Task: estimate the GGA-PBEsol result for the point defect v_Fe^{0} in Fe1 Pd1 (space group R-3m) (32-site supercell).
Answer: average outward breathing displacement of the defect's nearest neighbours -0.002 Å and largest displacement magnitude among host-lattice atoms 0.052 Å